When Mo2S5Se3Ta2 in P3m1 (under 3 GPa) is calculated with rev-vdW-DF2, the density of states N(E) averaged over approximately E_F ± 0.4 eV is 0.454 states/eV per atom.

We ran vdW-DF2 on VSn2TaTe7Se in Pm (at 8 GPa) and found that its density of states N(E) averaged over approximately E_F ± 0.4 eV is 0.588 states/eV per atom.

We ran HISS on intermetallic PtTi in Pnma and found that its density of states N(E) averaged over approximately E_F ± 0.4 eV is 0.349 states/eV per atom.

We ran DFT-LDA on the indium tin selenide In4SnSe8 in R3m and found that its density of states N(E) averaged over approximately E_F ± 0.4 eV is 0.417 states/eV per atom.

When the scandium tungsten nitride Sc3WN4 in P2/c is calculated with vdW-DF3-opt1, the density of states N(E) averaged over approximately E_F ± 0.4 eV is 0.188 states/eV per atom.

We ran BEEF-vdW on intermetallic Ti5Ga6 in Cmmm and found that its density of states N(E) averaged over approximately E_F ± 0.4 eV is 0.692 states/eV per atom.

When intermetallic Mn3Co4Al in Cmmm (Cmmm configuration, 42% heteroatomic pairs) is calculated with GGA-PBEsol, the density of states N(E) averaged over approximately E_F ± 0.4 eV is 0.686 states/eV per atom, the spin polarization near the Fermi level is 74.58 %, the largest atomic spin magnetic moment is 2.732 μ_B and the E − E(I4/mmm ordering) is 6.077 meV per atom.

We ran GGA-PBEsol on Ge2NiP3 in Cm (constrained to the NiSi2P3 lattice) and found that its density of states N(E) averaged over approximately E_F ± 0.4 eV is 0.254 states/eV per atom.